Simulation summary

1. In₂AsSe(100) surface (space group P4/mmm): DFT-PBEsol surface energy σ 0.5 J/m²
2. BaTi₂As₂O(103) surface (space group P4/mmm): DFT (LDA) surface energy σ 1.0 J/m²
3. Mg₈Hg₁₆Cd₇GeS₃₂(213) surface (space group I4̄2m): DFT-r2SCAN (remark: may be polar) surface energy σ 0.5 J/m²
4. TiPt₈(110) surface (space group I4/mmm): DFT-r2SCAN surface energy σ 1.9 J/m²
5. Sr₄Hf₃TiO₁₂(101) surface (space group Im3̄m): r²SCAN+rVV10 surface energy σ 1.5 J/m²
6. TiAs₂O₇ (titanium pyroarsenate) (space group C2/c), (010) surface plane: r²SCAN+rVV10 surface energy σ 1.0 J/m²
7. Fe₃NiSi(100) surface (space group P2₁3): DFT-r2SCAN surface energy σ 2.4 J/m²
8. LaHf2N3 (space group P-3m1), (10-12) surface: DFT-r2SCAN surface energy σ 1.4 J/m²
9. SrMg6Al2 (space group R-3m), (0001) surface: r²SCAN+rVV10 surface energy σ 0.8 J/m²
10. ordered CdTe₀.₂Se₀.₈(112̄0) surface (space group R3m): r²SCAN+rVV10 surface energy σ 0.4 J/m²
11. NiAs-type titanium monoantimonide(101̄2) surface (space group P6₃/mmc): DFT-PBEsol surface energy σ 1.3 J/m²
12. KCuZrSe₃(130) surface (space group Cmcm): DFT-r2SCAN surface energy σ 0.4 J/m²